Simulation summary

crystal  space group  case  functional  remark  isotropic hf interaction constant a of ⁶⁹Ga [MHz]  ⁶⁹Ga anisotropic hyperfine parameter b (A∥ = a + 2b) [MHz]
alpha-gallium nitride  -  P on the N site paired with the N vacancy, charge 0, spin 1/2, about Cs symmetry, nucleus: Ga with 3 N at 1.94 to 1.99 Å, with the most spin, mean of 2 alike  HSE06  the isotropic part lacks core polarization  743  36.3
beta-gallium oxide  -  Ga vacancy, charge +2, spin 3/2, on the Ga site with 4 O at a mean 1.84 Å, about C1 symmetry, nucleus: Ga with 6 O at 1.90 to 2.11 Å, 1.98 Å from the atom with the most spin  HSE06  a lower, rearranged state exists; the state is in doubt; the ground state is unsure; the isotropic part lacks core polarization  -27.1  -0.34
monoclinic IGZO (InGaZnO₄)  P2/m  Al on the Ga site paired with the Ga vacancy, Ga and Zn ordered in rows, charge -2, spin 1/2, about Cs symmetry, nucleus: Ga with 4 O at 1.80 to 1.94 Å, 4.09 Å from the atom with the most spin, mean of 2 alike  HSE06  the isotropic part lacks core polarization  -2.60  0.20